- a-Al<sub>2</sub>O<sub>3</sub> with an OH site density of 7.2 sites/nm², Mo(CO)6 adsorbed on a full inhibitor layer of ethanethiol (bound by EtSH + OH* → C2H5S* + H2O; 4.5 per nm²), less one molecule per cell,, 1.11 nm² surface unit cell: r2SCAN+rVV10 (remark: one patch of a glass that a learned potential made; the slab has a lower form) shortest adsorbate–surface O–H distance (O of the adsorbate, H of the surface) 2.21 Å, height of the precursor Mo atom above the topmost heavy atom of the undisturbed layer 1.7 Å, net Bader charge on the adsorbed molecule -0.04 e
- amorphous SiO<sub>2</sub> with a methylated surface, used as a model of SiOCH, having 2.8 Si-CH<sub>3</sub> and 1.4 OH per square nanometer, hexafluoroacetylacetone (enol) adsorbed, 1.45 nm² surface unit cell: r2SCAN+rVV10 (remark: one patch of a glass that a learned potential made; the slab may have a lower form) shortest adsorbate–surface O–H distance (O of the adsorbate, H of the surface) 1.85 Å, net Bader charge on the adsorbed molecule -0.01 e
- Cu2O(100) with 5.6 bridging OH per nm² (a model of copper's native oxide), dicarbonyl(methylcyclopentadienyl)(nitrosyl)molybdenum adsorbed, 1.43 nm² cell: r2SCAN+rVV10 shortest adsorbate–surface O–H distance (O of the adsorbate, H of the surface) 2.05 Å, net Bader charge on the adsorbed molecule -0.01 e